Simulation summary

Within N12, the V_{Cd}^{×} defect (12-fold site) in MgZn2-type YbCd2 (36-atom cell, Yb-rich) (remark: doubtful: it includes the strain energy of another functional's geometry) is found to have a defect formation enthalpy ΔHf of 0.72 eV.
Within DFT-PBEsol, the (0001) surface of Pt3Zn2 (space group R-3m) (10.6 Å film) is found to have a density of states within about 0.2 eV of the Fermi energy of 0.500 states/eV per atom.
Within DFT-r2SCAN, the (1 1 0) surface of Ti2CrCo (space group Fm-3m, #225) (4.2 Å film) (remark: doubtful) is found to have a magnetic moment of 0.74 μ_B/atom.
The (1 0 0) surface of SrTe2 (space group I4/mcm, #140) (10.4 Å film) was studied in r2SCAN+SOC, where its valence band maximum below the vacuum level equals 4.89 eV.
Within PET-OMat-S (machine-learned potential), SrAg5Se4 (space group Immm, #71) (remark: without LO-TO splitting) is found to have a maximum zone-center phonon frequency (no LO-TO splitting) of 164 cm-1.
Sr2Rh4Sn3Sb (space group C222, #21) was studied in HISS, where its density of states within about 0.4 eV of the Fermi energy equals 0.381 states/eV per atom.
Within HSE06+D3(BJ), an atomically thin sheet of PVS4 (space group C2/m, #12) (1 layer) (remark: doubtful) is found to have an electron affinity (EA) of 5.33 eV.
A (110)-oriented film of LiCl (about 12 Å thick) was studied in DFT-HSE06, where its valence band maximum below the vacuum level equals 6.82 eV.
Hf substituting for Lu in LuCuO2 (space group R-3m) (1 in 7) was studied in r2SCAN+D3(BJ)-ATM, where its substitution energy equals 2.04 eV.
Within HISS, the Na_{Ca} defect (8-fold site) in Ca2Ir2GaSi (space group P4mm, #99) (1 in 8) is found to have a density of states within about 0.4 eV of the Fermi energy of 0.280 states/eV per atom.
The W_{Bi} defect in Sc5Bi3S (space group P6_3/mcm, #193) (8.33% W) was studied in DFT-PBEsol, where its density of states within about 0.4 eV of the Fermi energy equals 0.709 states/eV per atom.
Within DFT-PBEsol, the Na_{W} defect in hexagonal WSi2 (space group P6_222, #180) (1 in 9) is found to have a substitution energy of 3.22 eV.
Within DFT-HSE06, a neutral Sc vacancy (next to 4 Ag and 9 Sc) in Sc4RuAg (space group P4/mmm) (24-atom cell, from the pure elements) (remark: doubtful: it includes the strain energy of another functional's geometry) is found to have a defect formation enthalpy ΔHf of 1.61 eV.
The (110) surface of CsVCl6 (space group F-43m) (17.7 Å film) was studied in HISS, where its theoretical minimum direct band gap equals 2.518 eV.
AlGa3O4 (space group C2, #5) was studied in DFT-PBEsol, where its bulk modulus K equals 100 GPa.
UTcC2 (space group Pnma) was studied in r2SCAN+SOC (remark: doubtful: it includes the strain energy of another functional's geometry), where its ΔEf equals -0.35 eV/atom.
The (11-20) surface of Bi2AsSe (space group R-3m, #166) (10.2 Å film) was studied in DFT (LDA), where its density of states within about 0.2 eV of the Fermi energy equals 0.219 states/eV per atom.
Within DFT-r2SCAN, the Hf_{Zr} defect (site 1 of 2) in Zr2Ti3NbN6 (space group P3m1, #156) (1 in 8) is found to have an a of 3.094 Å, a lattice parameter c of 15.24 Å, an average bond length at the dopant site (6 nearest neighbors) of 2.215 Å and a change in cell volume per atom of -0.149 %.
A sheet of In2Ga4Te3S3 (space group Cm) (2 layers) was studied in r2SCAN+D3(BJ), where its average nearest-neighbour interatomic distance equals 2.482 Å, its thickness t measured between outermost atomic centres equals 12.89 Å and its mean interlayer d-spacing equals 7.313 Å.
BaSrPd2Pb6 (space group Amm2, #38) was studied in DFT-r2SCAN, where its average distance from Ba to its 17 nearest neighbors equals 3.858 Å.
The (11-20) surface of Al2C (space group P-3m1, #164) (4.6 Å film) was studied in MVS, where its electron work function equals 5.05 eV.
The Sn_{Pd}^{×} defect (site 1 of 3) in Pd5Sn (space group Cmmm, #65) (36-atom cell) was studied in DFT-r2SCAN, where its average outward breathing displacement of the defect's nearest neighbours equals 0.022 Å and its greatest distance moved by any host atom equals 0.234 Å.
The P_{Te} defect in Pd6SnTe2 (space group P-62m, #189) (1 in 6) was studied in r2SCAN-L, where its density of states within about 0.4 eV of the Fermi energy equals 0.440 states/eV per atom.
Within DFT-HSE06, the Al_{Pb} defect (site 1 of 2) in Pb2VO2F5 (space group P-1, #2) (1 in 8) is found to have a theoretical maximum gap around the Fermi energy of 3.048 eV, a theoretical energy gap between occupied and unoccupied states of 3.048 eV, a total magnetic moment per cell of 1 Bohr magnetons and a largest on-site spin moment of 0.794 Bohr magnetons.